* CoSi2 (cobalt disilicide) [Fm-3m, no. 225], unsupported 0.71-nm-thick nanosheet with (100) faces, made, 5 atomic planes, Si termination on each side, ordered H adsorption on the top surface at 7.1 atoms nm⁻², [011] transport at 300 K, from projections onto atom-centered spheres: r2SCAN G_ads/G_total (ballistic, adsorbed H) 0.5 %, fraction of the ballistic conductance carried by layer 1 from the top (Si) 12.1 %, fraction of the ballistic conductance carried by layer 2 from the top (Co) 29.0 %, fraction of the ballistic conductance carried by layer 3 from the top (Si) 6.3 %, fraction of the ballistic conductance carried by layer 4 from the top (Co) 33.9 %, fraction of the ballistic conductance carried by layer 5 from the top (Si) 18.2 %
* perovskite BaTiO3 with 1 Ti replaced by Al and 1 O by F in a supercell of 8 formula units, lowest-energy config. found, zero-stress cell, s.g. Cm, pc axes a ≤ b ≤ c, monodomain, const. strain, 0 K: PBEsol (remark: the same calculation in r2SCAN+rVV10 missed its lab check; seems to include a switch that may be irreversible; the cell is polar, so this may be a frozen ferroelectric's response) b-axis large-signal dielectric constant κ for a ±1 MV/cm field swing 169, P_ind along b (E = 1 MV/cm, stiffer sense) 7.59 μC cm⁻², dielectric energy density at 1 MV/cm applied in the less easily polarised sense of the b axis 3.19 J/cm³, field-induced polarization at 1 MV/cm along b in the softer sense 22.25 μC cm⁻², energy storage density at 1 MV/cm along b, in the softer direction 3.71 J/cm³
* amorphous 2:3:1 indium-gallium-zinc oxide, In atom (bonded to 5 O; to 6 O without the defect; 2.83 Å from the defect) at an O vacancy holding one H (charge -1; as H on metal; the missing O was bonded to 2 In, 1 Ga and 1 Zn; nearest metals In at 1.5 Å, In at 1.8 Å, In at 2.6 Å, In at 2.8 Å and Ga at 3.4 Å): LAK on r2SCAN geometries (remark: such values missed their lab check, which had only other elements; a learned potential made the glass; metals trap two of the electrons, and in HSE06 such forms are almost never as stable as charge +1) ¹¹⁵In quadrupolar coupling constant C_Q -219 MHz
* gas-phase reaction W2Cl10 → 2 WCl5: r2SCAN-D4//PBE0-D3(BJ) (remark: not checked against measurements; spin-orbit coupling is treated only roughly; a ground state's spin is unsure) heat of dissociation at 298 K 64.3 kJ/mol
* hydrogen-passivated Si(111) surface with one H per outermost Si atom, C atom (in C5H3F6O2; bonded to 2 C and O) of reacted hexafluoroacetylacetone (enol) (turned into C5H3F6O2 (with H from the slab, on Si)), at a coverage of 0.87/nm²: HSE06 ΔSCF on r2SCAN+rVV10 geometries (remark: its lab check passed, but had no case like this; other products may be lower) EB(C 1s) (adsorbate-free surface E_vac = 0, calibrated to one experimental line) 291.74 eV
* F on O's site in amorphous In-Ga-Zn oxide (In:Ga:Zn = 2:1:2), charge +1, as a fluoride ion, with F bonded to Ga at 1.94 Å, Zn at 2.24 Å, Zn at 2.38 Å, Zn at 2.46 Å: r2SCAN (remark: a learned potential made the glass) ω_max of the defect (harmonic, host fixed) 371 1/cm, q_Bader of that F -0.80 e
* W2N (ditungsten nitride) [I41/amd, no. 141], Ta diffusing by the vacancy mechanism, replacing tungsten, with a tungsten-site vacancy as its partner: RPBE on r2SCAN geometries (remark: the same calculation in r2SCAN missed its lab check; may be off by 1 eV or more, as the host rearranges round the W vacancy; the host's order may not be its lowest; a lower path may be missing) Ea for diffusion at constant cv 4.66 eV
* AlMe2Cl adsorbed on bare monoclinic WO3(001), coverage 0.92 × 10¹⁴ cm⁻², molecular state: r2SCAN+rVV10 (remark: not checked against measurements; at best metastable, as a reacted form is lower in r2SCAN+rVV10) E_ads (vs. ½ [AlMe2Cl]2) -1.07 eV
* zinc-blende indium(III) phosphide [F-43m, no. 216], interstitial F atom: HSE06 (remark: a lower state may be missing; this method missed its lab check) upper limit of the stable charge-state range 1 e, minimum stable charge state -1 e
* amorphous Al2O3 with 7.2 OH/nm², MoO2Br2 adsorbed on a full inhibitor layer of acetic acid (bound by AcOH + OH* → C2H3O2* + H2O; 5.4 per nm²), in-plane cell area 1.11 nm²: optB88-vdW//r2SCAN+rVV10 (remark: not checked against measurements; one patch of a glass that a learned potential made; the reference layer relaxed to a lower form; the slab has a lower form) molecular ΔE_ads (negative for binding) -0.90 eV
* Ti2C [Fd-3m]: rev-vdW-DF2 cell volume per atom 13 Å^3/atom
* the gas-phase dissociative ionization e⁻ + Se(OH)(OiPr) → Se(OiPr) + OH⁺ + 2 e⁻: CCSD(T)//ωB97X-D3(BJ) (remark: not checked against measurements) thermochemical threshold at 0 K 15.81 eV
* amorphous 3:1:2 indium-gallium-zinc oxide, In atom (bonded to 5 O; 3.92 Å from the defect) at an O vacancy (charge 0; the missing O was bonded to 3 In; nearest metals In at 1.8 Å, In at 1.8 Å, In at 2.1 Å, Ga at 3.6 Å and Zn at 3.7 Å): r2SCAN (remark: not checked against measurements; a learned potential made the glass; with the core hole its sign may differ) initial-state ΔBE(In 1s) vs. the In mean in the defect-free film 0.27 eV, In 1s BE shift (initial state only, same atom, defective minus pristine) 0.07 eV
* HN(CH3)2/δ-Ni2Si(100) (Ni-terminated, axes b < a < c): rev-vdW-DF2 (remark: this method missed its lab check) Ead (negative = bound) -1.52 eV, formation energy relative to CH4(g), NH3(g) and H2(g) 0.37 eV
* gaseous C2H4Cl6Si2 (SMILES Cl[Si](Cl)(Cl)CC[Si](Cl)(Cl)Cl), from the crystal with space group P21/c, 2 formula units per primitive cell: rev-vdW-DF2 total dipole moment 0.00 D, lowest harmonic frequency 17 1/cm, average Si–Cl bond length 2.050 Å, average Si–C bond length 1.864 Å
* gaseous Co(NH2NH)(CO)3: ωB97X-D3(BJ) permanent dipole moment 3.96 D
* gas-phase dissociative electron attachment e⁻ + MoCl4(OMe) → MoCl4 + OCH3⁻: r2SCAN-D4//ωB97X-D3(BJ) (remark: not checked against measurements) thermochemical threshold at 0 K 0.88 eV
* Os2Al3 [I4/mmm], interstitial Os: RPBE (remark: not checked against measurements; its lowest form is Os on Al's site plus Al interstitial; uses lower magnetic states in which it wasn't relaxed) effective E_f of the defect in stoichiometric material at 300 °C 6.01 eV, E_bind (positive = bound) for Os on Al's site and Al interstitial 0.08 eV
* perovskite SrTiO3 with 4 Sr replaced by Ca in a supercell of 8 formula units, one quasi-random cell, (110) film at -2% biaxial strain, space group Pm, pseudocubic axes a ≤ b, single domain at 0 K and fixed strain: r2SCAN+rVV10 with PBEsol's Born charges and ε∞ (remark: this method missed its lab check; the perovskite cell's tilts and polarity may come from its cation order; for one orientation of the dopants; the cell is polar, so this may be a frozen ferroelectric's response; r2SCAN+rVV10 missed a lab check of how strain shifts anatase's soft mode; omits the quantum motion that keeps real SrTiO3 non-polar) P_ind normal to the film (E = 1 MV/cm, softer sense) 11.24 μC cm⁻², ESD (1 MV/cm, field normal to film, softer sense) 6.04 J/cm³
* the Σ3 (771)/(113)[1-10] asymmetric tilt grain boundary in rock-salt MgO: r2SCAN shortest Mg-Mg distance 2.55 Å, shortest Mg···O contact 1.86 Å, shortest O-O distance 2.80 Å
* ZnMe2 adsorbed on bare NiAl(110), coverage 1.08 × 10¹⁴ cm⁻², molecular state: r2SCAN+rVV10 (remark: at best metastable, as a reacted form is lower in r2SCAN+rVV10) min. d(Zn–Al), adsorbate Zn to surface Al 2.69 Å, maximum adsorption-induced Zn–C bond length change 0.062 Å
* B + K system (two neutral atoms in free space), CM-frame energies, classical scattering off the repulsive wall of the lowest electronic state found: scalar-relativistic ωB97M-V (remark: not checked against measurements) momentum-transfer cross section at 100 eV 2.06 Å², momentum-transfer cross section at 300 eV 1.04 Å², momentum-transfer cross section at 1000 eV 0.403 Å², momentum-transfer cross section at 3000 eV 0.150 Å²
* low-density non-crystalline InGaZnO4 (mass density 5.53 g/cm³), Zn atom (bonded to 4 O; 3.95 Å from the defect) at an O vacancy holding one H (charge +1; as H on metal; the missing O was bonded to 3 In and 1 Ga; nearest metals Ga at 1.9 Å, In at 2.3 Å, In at 2.4 Å, In at 2.5 Å and In at 3.0 Å): r2SCAN (remark: not checked against measurements; a learned potential made the glass; without the cell's charged background, about 0.2 eV higher per unit of positive charge; with the core hole its sign may differ) initial-state ΔBE(Zn 1s) vs. the Zn mean in the defect-free film -0.07 eV, Zn 1s BE shift (initial state only, same atom, defective minus pristine) 0.09 eV
* NbF5 + H2O2 → Nb(OOH)F4 + HF (gas-phase protonolysis): transition-state theory with Eckart tunneling on PBE0-D3(BJ)//ωB97X-D3(BJ) (remark: the same calculation in ωB97M-V missed its lab check on rates) log10 k at 100 °C (high-pressure limit, k in cm³ molecule⁻¹ s⁻¹) -17.2, log10 k at 200 °C (high-pressure limit, k in cm³ molecule⁻¹ s⁻¹) -16.5, log10 k at 300 °C (high-pressure limit, k in cm³ molecule⁻¹ s⁻¹) -15.9, log10 k at 400 °C (high-pressure limit, k in cm³ molecule⁻¹ s⁻¹) -15.5